Calculated properties

Formula & System & Functional & Remark & Result \\
\hline
amorphous In-Ga oxide (In:Ga = 1:2) & O atom (bonded to 1 In and 2 Ga at 1.85 to 2.05 Å), defect-free, quenched sample 4 & LAK on r²SCAN geometries & such values missed their lab check; a learned potential made the glass & ¹⁷O QCC (C_Q) 4.85 MHz \\
gas-phase silylation reaction VCl4 + SiHCl3 → V(SiCl3)Cl3 + HCl & - & CCSD(T)//ωB97X-D3(BJ) & not checked against measurements & enthalpy change from reactants to products at 298 K 102.8 kJ mol⁻¹ \\
zero-bias junction of FE Hf0.5Zr0.5O2(001) (Pca2_1) with Ta-terminated TaN(111) on both sides & 8 cation planes thick, ordered alloy, rock-salt TaN strained to fit the film, abrupt single-domain model, polarization counted from cubic fluorite & r²SCAN+rVV10 & not checked against measurements; an electrode reconstructed & internal electric field along the film normal (positive along the polarization) 4.7 MV/cm \\
the aqueous equilibrium [WO3(OH)]⁻ + C9H7NO ⇌ [WO2(C9H6NO)(OH)2]⁻ & ligand, in any protonation state: 8-hydroxyquinolinate & ωB97M-V/SMD//B3LYP-D4 with 12 explicit outer waters & not checked against measurements, and ωB97M-V/SMD's mean absolute error on binding constants is 2.5 log units & logarithm of the equilibrium constant (log_10 K) at 25 °C 9.1; ΔrG° at 25 °C -51.8 kJ mol⁻¹ \\
hydroxylated m-HfO2(-111) surface with terminal OH, bridging OH and H2O coverages of 2.3, 2.3 and 2.3 nm⁻² & C atom (in C6H18N3Zr; bonded to 3 H and N; one of 6 alike) of the adsorbed product of the step O-H* + Zr(NMe2)4 → O-Zr(NMe2)3* + HNMe2, coverage 0.76 per nm² & r²SCAN ΔSCF on r²SCAN+rVV10 geometries & its lab check passed, but had no case like this; the product may have lower forms & C 1s binding energy (referenced to the vacuum level of the adsorbate-free surface, calibrated to one measured line) 290.45 eV \\
gas-phase dissociation Cu(nacnac)(C2H4)⁺ → Cu(C2H4) + nacnac⁺ (rearranged) & nacnac: N,N'-dimethyl-2,4-pentanediiminato & ωB97M-V//ωB97X-D3(BJ) & not checked against measurements & ΔE_diss(0 K) 2.54 eV \\
Mg interstitial in hydrogenated amorphous silicon carbonitride (a-SiCN:H, 21 at.% H) & charge 0, mean over cells & HSE06 on r²SCAN geometries & not checked against measurements; the glass is a bond-switching model; the guest binds to a flaw of the glass in some cells; a lower path may be missing; the glass settles at the lowest site, which raises the barrier & overall barrier to travel 10 Å from the most stable position 2.70 eV \\
wurtzite aluminum nitride & defect pair of an Al vacancy defect and C incorporated on the N sublattice, net spin 1 μB at charge -1 and 0 μB at charge -2 & DD-r²SCAN & one charge is never the lowest (negative U) & trap level Et − Ev (2-/1-) 2.98 eV; trap depth Ec − Et (2-/1-) 3.66 eV \\